Simulation summary

a Si dangling bond (backed by three O) near the interface of SiO2 on Si(001) (model 3), 3.6 Å into the amorphous SiO2 from interface 2, total charge +1, reaction: Si-H + H on an anion → bare Si + H2
functional: r²SCAN + transition-state theory with a kT/h prefactor
remark: one path at one site in one model; the same calculation in HSE06 missed its lab check
log10 of the ZPE-corrected forward rate constant in s⁻¹ at 125 °C: 6.6
log10 of the ZPE-corrected forward rate constant in s⁻¹ at 400 °C: 9.4
base-10 logarithm of the reverse rate constant (s⁻¹) including zero-point energy at 125 °C: 8.9
base-10 logarithm of the reverse rate constant (s⁻¹) including zero-point energy at 400 °C: 10.8

Si DB backed by three C atoms near the interface of SiO2 with the polar faces of 4H-SiC, interface model 2, 0.7 Å into the 4H-SiC from interface 1, the Si face, (0001), of 4H-SiC against SiO2, total charge 0, reaction: Si• + H2 → Si-H + H
functional: HISS + transition-state theory with a kT/h prefactor
remark: one path at one site in one model; the same calculation in HSE06 missed its lab check
log10 of the ZPE-corrected forward rate constant in s⁻¹ at 125 °C: 7.2
log10 of the ZPE-corrected forward rate constant in s⁻¹ at 400 °C: 9.8

a regular Si-Si bond near the interface of SiO2 on Si0.75Ge0.25(001) strained to Si, 1.6 Å into the Si0.75Ge0.25 from interface 1, total charge 0, reaction: among the atoms of Si-Si + H2O, a step that breaks Si-Si and O-H and forms Si-O, Si-H and Si-O
functional: r²SCAN + transition-state theory with a kT/h prefactor
remark: one path at one site in one model; a more direct path may be much lower; not checked against measurements
log10 of the ZPE-corrected forward rate constant in s⁻¹ at 125 °C: -15.1
log10 of the ZPE-corrected forward rate constant in s⁻¹ at 400 °C: -3.5
base-10 logarithm of the reverse rate constant (s⁻¹) including zero-point energy at 125 °C: -13.1
base-10 logarithm of the reverse rate constant (s⁻¹) including zero-point energy at 400 °C: -2.3